Simulation summary

r2SCAN run on Ti8Ga5N4 (P-6m2), (0001) surface finished: work function = 4.20 eV
r2SCAN run on Nb3In (Pm-3n), (100) surface finished: work function = 3.92 eV
r2SCAN run on ScFe3Si2(21-31) (P6/mmm, #191) finished: work function = 4.06 eV
r2SCAN+rVV10 run on LuGa3(20-21) (P63/mmc, #194) finished: work function = 4.20 eV
r2SCAN run on TiNiGe(112) (Pnma, #62), spin-paired calculation finished: work function = 4.54 eV
r2SCAN run on Zr5O2(22-1) (C2/c, #15) finished: work function = 3.61 eV
r2SCAN+rVV10 run on Sr3PtBO2N(001) (P4/nmm, #129) finished: work function = 1.24 eV
r2SCAN run on LiTa3Os4(10-11) (R-3m, #166) finished: work function = 4.07 eV
r2SCAN run on Ta9TlGaTe4(001) (P4/mmm, #123) finished: work function = 3.05 eV
r2SCAN run on Sr4ON2(20-1) (P2/m, #10) finished: work function = 2.05 eV
r2SCAN run on TiPd4Zn3(116) (I4/mmm, #139) finished: work function = 4.47 eV
r2SCAN+rVV10 run on Sr3Bi2O (Cmcm), (110) surface finished: work function = 3.70 eV
r2SCAN run on ZrNiB2 (Cmcm), (150) surface, no spin finished: work function = 4.13 eV
r2SCAN run on LuCo2P2(101) (I4/mmm, #139) finished: work function = 4.92 eV
PBEsol run on CoNiGa2Ge (P3m1), (11-20) surface, no spin finished: work function = 4.79 eV
r2SCAN run on BaPdIn2 (Cmcm), (112) surface finished: work function = 3.26 eV